When Sr2Zn2Sb2O (space group P63/mmc) is calculated with PET-OMAD-S (machine-learned potential), the bulk modulus K is 53 GPa.
We ran PBEsol on Rh8CoNi (space group P2/m) and found that its bulk modulus K is 278 GPa.
We ran HSE06 on Mg2PbSiAs4 (space group I-4) and found that its bulk modulus K is 55 GPa.
When BiNbO4 (space group C2/c) is calculated with LC-ωPBE, the bulk modulus K is 157 GPa.
We ran PET-OMat-S (machine-learned potential) on ScAgCuIn (space group F-43m) and found that its bulk modulus K is 89 GPa.
When MnPt2Ni9 (space group P-3m1) is calculated with PET-OMat-S (machine-learned potential), the bulk modulus K is 195 GPa.
When AgAlSiTe3Se (space group P1) is calculated with PET-OMAD-S (machine-learned potential), the bulk modulus K is 32 GPa.
We ran PET-OMat-S (machine-learned potential) on WNi3 (space group Pm-3n) and found that its bulk modulus K is 242 GPa.
We ran PBEsol on Mg2PdH4 (space group I4/mmm) and found that its bulk modulus K is 78 GPa.
We ran PBEsol on IrNi4Zn5 (space group P4/mmm) and found that its bulk modulus K is 183 GPa.
When Sr2K2NiO2Se2 (space group I4/mmm) is calculated with PET-OMat-S (machine-learned potential), the bulk modulus K is 48 GPa.
When Be2Cd3SSe4 (space group Imm2) is calculated with PBEsol, the bulk modulus K is 60 GPa.